Computed values

Compound & Space group & Case & Method & Remark & Grain-interior phonon thermal conductivity parallel to a at 100 nm grain size [W/(m K)] & Lattice thermal conductivity κ_L of an individual 100 nm crystallite along the b axis [W/(m K)] & Intragrain lattice thermal conductivity along c for a grain size of 100 nm [W/(m K)] \\
\hline
BaMnAlF7 & #15 & T = 300 K & r2SCAN+U & - & 0.83 & 0.96 & 1.0 \\
Cu2HgSiTe2Se2 & C2 & at 300 K & r2SCAN+rVV10 & - & 0.84 & 1.0 & 1.0 \\
Na2MgSiO4 & Pna21 & at 300 K & r²SCAN & - & 1.3 & 1.4 & 2.0 \\
farringtonite-type Co3(PO4)2 & #14 & T = 600 K & r2SCAN+U & - & 2.2 & 1.5 & 2.0 \\
Rh2S3 & Pbcn & at 600 K & r²SCAN & - & 5.2 & 6.9 & 6.8 \\
FeZr6Cl14 & Cmce & at 300 K & r2SCAN+rVV10 & - & 1.0 & 0.85 & 1.1 \\
tetragonal perovskite PbVO3 & - & T = 300 K & r2SCAN+U & - & 7.5 & 7.5 & 3.9 \\
MgZn2O3 & #44 & T = 600 K & r²SCAN & - & 12 & 7.7 & 8.2 \\
Mo2TeSeS2 & #156 & T = 600 K & r2SCAN+rVV10 & metallic, and in good metals electrons carry most of the heat; the lattice part leaves out scattering by electrons, so may be too high & 16 & 16 & 0.19 \\
Ba2TeS & #166 & T = 600 K & r2SCAN+rVV10 & - & 1.3 & 1.3 & 1.5 \\
alpha-BaAlF5 & - & T = 600 K & r²SCAN & - & 1.2 & 0.91 & 0.97 \\
KSnAs & #186 & T = 300 K & r2SCAN+rVV10 & - & 2.7 & 2.7 & 1.6 \\
PdCrSbO6 & #102 & T = 300 K & r2SCAN+U & - & 14 & 14 & 18 \\
CrBe2 & #194 & T = 600 K & r²SCAN & - & 11 & 11 & 14 \\
WMoSe3S & P-6m2 & at 600 K & r2SCAN+rVV10 & - & 18 & 18 & 0.34 \\
Na2ZnSiO4 & #7 & T = 600 K & r²SCAN & - & 2.2 & 1.7 & 2.4 \\
Sr2EuRuO6 & P21/c & at 300 K & r²SCAN & - & 2.2 & 2.2 & 2.4 \\
MgZnO2 & #166 & T = 600 K & r²SCAN & - & 5.2 & 5.2 & 3.4 \\
MnOF & Imma & at 600 K & r2SCAN+U & - & 7.2 & 1.8 & 2.9 \\
ZrCuSiAs-type LaZnAsO & #129 & T = 600 K & r²SCAN & - & 3.1 & 3.1 & 0.97 \\
NiTaO4 & #109 & T = 600 K & r2SCAN+U & - & 2.8 & 2.8 & 3.6 \\
LiCaAlN2 & #14 & T = 300 K & r²SCAN & - & 5.9 & 6.1 & 6.5 \\
Ca2ZnO3 & Cmc21 & at 600 K & r²SCAN & - & 3.0 & 3.3 & 6.5 \\
Ag3NbSe2S2 & #35 & T = 300 K & r2SCAN+rVV10 & - & 1.0 & 1.1 & 1.0 \\